| compound | space group | functional | remark | net moment [μB/atom] |
|---|---|---|---|---|
| YFe2Al | R-3m | r2SCAN | - | 0.00 |
| CuZn7Ni8O16 | C2/m | HSE06 | - | 0.00 |
| Mg₂Cu | Fddd | r2SCAN | - | 0.00 |
| LiRuSb | P4/nmm | r2SCAN | - | 0.00 |
| Pd15Sb | P4/mmm | r2SCAN | the magnetic order is undecided | 0.17 |
| Bi₃W₂SbO₁₂ | P1 | r2SCAN+rVV10 | - | 0.00 |
| SrCoSi | P4/nmm | r2SCAN+rVV10 | - | 0.00 |
| Zr₆FeBi₂ | P6̄2m | LDA | - | 0.00 |
| Ni₄Au₂Si₇ | C2/m | r2SCAN | - | 0.00 |
| Na₂HfO₃ | C2/m | r2SCAN | - | 0.00 |
| Ba₃ZrTi₂O₉ | P3̄m1 | r2SCAN | - | 0.00 |
| hexagonal close-packed Tc | - | r2SCAN+rVV10 | - | 0.00 |
| CuCdVO4 | Cmcm | PBEsol | - | 0.00 |
| Dy3HfN4 | Cmmm | r2SCAN | 4f moments left out | 0.00 |
| Gd2Pd2In | P4/mbm | r2SCAN | - | 0.00 |
| Sc3Os2Tl | P-3m1 | r2SCAN | - | 0.00 |
| K₃GaSe₃ | P2₁/c | r2SCAN | - | 0.00 |
| Mg₄Hg₁₁TiSe₁₆ | I4̄2m | r2SCAN+rVV10 | the magnetic order is undecided | 0.05 |
| Li2SrSnTe4 | I-42m | r2SCANh | - | 0.00 |
| luzonite-type InGa₃As₄ | - | HSE06+D3 | - | 0.00 |
| TiNbN₂ | P6₃/mmc | r2SCAN | the magnetic order is undecided | 0.04 |
| LaYO₂(O₂) | C2/m | r2SCAN | - | 0.00 |
| MgTiN₂ | R3̄m | optB86b-vdW | - | 0.00 |
| Li₃YCu₈ | R3m | r2SCAN | - | 0.00 |